{"compound": "BaTiRuO6", "space_group": "P-31m", "system": "at a pressure of 1.5 GPa", "method": "SevenNet-0 (machine-learned potential)", "volume [Å³ per atom]": 15.2}
{"compound": "Mn6NiBi2", "space_group": "P-62m", "method": "optB88-vdW", "remark": "doubtful", "net spin moment [μB per atom]": 0.02}
{"compound": "ZnTiN2", "space_group": "P3m1", "method": "HSE06", "me* [m_0]": 1.66}
{"compound": "SrAg3Al2", "space_group": "P6/mmm", "system": "under uniaxial strain of -1.5% in the [0001] direction", "method": "PBEsol", "volume [Å³ per atom]": 20.0}
{"compound": "C6H18Cr2N12", "space_group": "R-3", "system": "under uniaxial strain of +0.8% in the [1-100] direction", "method": "rVV10", "net spin moment [μB per atom]": 0.16}
{"compound": "Mn2SiSe4", "space_group": "I-42m", "method": "PBEsol", "crystallographic density Dx [g cm⁻³]": 4.524, "⟨dNN⟩ [Å]": 2.340, "cell length a [Å]": 5.624, "c-axis length [Å]": 10.53, "average nearest-neighbor distance at the 4-coordinate Si site [Å]": 2.294, "observed": "Mn2SiSe4 (orthorhombic, Pnma): density 4.66 g/cm³ (X-ray density)"}
{"compound": "MoWO6", "space_group": "P4mm", "system": "-1.6% uniaxial strain along [110]", "method": "HSE06@PBE", "theoretical Eg (direct) [eV]": 1.481}
{"compound": "Rh2In2Sn", "space_group": "P-3m1", "method": "PET-OMAD-S (machine-learned potential)", "bulk modulus [GPa]": 124}
{"compound": "Cu3Ni2AgIn2", "space_group": "R3m", "method": "optB88-vdW", "density of states N(E) averaged over approximately EF ± 0.2 eV [states/eV per atom]": 0.425}
{"compound": "9R-BaSiO3", "system": "+1.5% biaxial strain parallel to (0001)", "method": "SCAN", "me* [m_0]": 0.41}
{"compound": "Hg2Mg2STe3", "space_group": "Pmmm", "method": "HSE06", "remark": "doubtful: it includes the strain energy of another functional's geometry", "ΔEf [eV atom⁻¹]": -0.54}
{"compound": "Fe3Rh2PdNi6", "space_group": "Pmm2", "method": "HSE06", "ΔEf [eV atom⁻¹]": -0.29}
{"compound": "Ti2SnPtS8", "space_group": "P3m1", "system": "-1.6% biaxial strain parallel to (0001)", "method": "evGW0@r2SCAN", "theoretical Eg (direct) [eV]": 1.690}
{"compound": "Pt2Ni3Pb4", "space_group": "P3m1", "method": "HSEsol", "theoretical band gap [eV]": 0.00}
{"compound": "Co3Zn4", "space_group": "R-3m", "system": "constrained to the Ir3Zn4 lattice", "method": "HISS", "remark": "doubtful: a control may not isolate what it is meant to, or may not be quite as described", "density of states N(E) averaged over approximately EF ± 0.2 eV [states/eV per atom]": 0.256, "electron spin polarization in an energy window around EF [%]": -21.54, "highest spin magnetic moment among all atomic sites [Bohr magnetons]": 1.967}
{"compound": "C4H4Cl2HgN2O", "space_group": "P21/c", "system": "at a pressure of 3 GPa", "method": "rVV10", "me* [m_0]": 1.56}
{"compound": "Hg3Zn3Se4Te2", "space_group": "Cm", "method": "PET-MAD-S 1.6+D3(BJ) (machine-learned potential)", "lowest zone-center optical phonon frequency (negative if imaginary) [1/cm]": 18.56}
{"compound": "Zn4S2SeTe", "space_group": "P3m1", "method": "Stillinger-Weber (force field)", "C44 [GPa]": 28.35, "ν_VRH": 0.337, "longitudinal wave speed cL in a polycrystal [km/s]": 5.504, "polycrystalline shear wave velocity [km/s]": 2.731, "Debye characteristic temperature from elastic data [K]": 321.3}
{"compound": "8H-ZnS", "space_group": "P63mc", "system": "+1.2% biaxial strain in the (11-20) plane", "method": "LDA", "me* [m_0]": 0.16, "observed": "unstrained ZnS (hexagonal (C6v)): electron mass 0.28 m_e (single crystal)"}
{"compound": "Ag3TeSe3Br", "space_group": "R3m", "method": "r²SCAN", "volume [Å³ per atom]": 28.6}
{"compound": "NbRu2Al3", "space_group": "P4/mmm", "method": "TPSS", "density of states N(E) averaged over approximately EF ± 0.2 eV [states/eV per atom]": 0.705}
{"compound": "C12H12Cl4N2Ni", "space_group": "P-1", "method": "HSE06+D3(BJ)", "remark": "doubtful: it includes the strain energy of another functional's geometry", "ΔEf [eV atom⁻¹]": -0.23}
{"compound": "SmSeF", "space_group": "P4/nmm", "system": "on the lattice of SmSF", "method": "PBEsol", "net spin moment [μB per atom]": 1.69}
{"compound": "TeAs2", "space_group": "P-3m1", "system": "+1.5% uniaxial strain along [1-100], other dimensions held", "method": "SCAN+rVV10", "E(ε) − E(0) [meV atom⁻¹]": 1.867, "uniaxial stress (+ tensile, − compressive) [GPa]": 1.708}